Q: What does r²SCAN give for orthorhombic La2Fe2Se5 in #36?
A: The atomic volume is 23.5 Å³/atom.